Calculated properties

At the PBEsol level, MgO2Zn in R-3m ((11-20) biaxial strain, ε = -1.5%) shows a c-axis length of 14.40 Å, a crystallographic density D_x of 5.399 g/cc, a mean nearest-neighbour distance of 2.081 Å, a shortest center-to-vertex distance in the Zn coordination polyhedron of 2.106 Å, a largest Zn–ligand distance in the first coordination shell of 2.138 Å and an out-of-plane strain normal to (11-20) of 1.073 %.
According to PBEsol, 2H-CSi ((10-10) biaxial strain, ε = +0.5%) has a c-axis length of 5.073 Å, a crystallographic density D_x of 3.193 g/cc, a mean nearest-neighbour distance of 1.885 Å, a shortest center-to-vertex distance in the Si coordination polyhedron of 1.885 Å, a largest Si–ligand distance in the first coordination shell of 1.905 Å and an out-of-plane strain normal to (10-10) of -0.161 %. In the lab, unstrained CSi (2H (wurtzite), P63mc) shows a = 3.08, c = 5.05 Å. In the lab, unstrained CSi (2H wurtzite, P63mc) shows a density of 3.2 g/cm³ (single crystal, X-ray density, X-ray diffraction).